compound  space group  theory  computed band gap with spin-orbit coupling [eV]
IrSc2Ge2  C2/m, No. 12  r2SCAN meta-GGA  0.00
Zn4IrHf5  P4/mmm, No. 123  r2SCAN meta-GGA  0.00
La3AsTe2  P-3m1, No. 164  r²SCAN+rVV10  0.00
Hg2SeS  P3m1  HSE06 hybrid DFT  0.00
Cm2O2(CN2)  P-3m1, No. 164  r2SCAN meta-GGA  3.04
La2Ir4SnAs3  P-4m2  r2SCAN meta-GGA  0.00
Pt9Sc5Ge7  P-6, No. 174  r2SCAN meta-GGA  0.00
In2Pd9Te  P4/mmm, No. 123  HSE06 hybrid DFT  0.00
GaAuRhLa2  P21/m, No. 11  r2SCAN meta-GGA  0.00
Ni4Pd3Pt2  C2/m  r2SCAN meta-GGA  0.00
MnTa3  Immm, No. 71  r2SCAN meta-GGA  0.00
HfPo  P63/mmc, No. 194  r2SCAN meta-GGA  0.00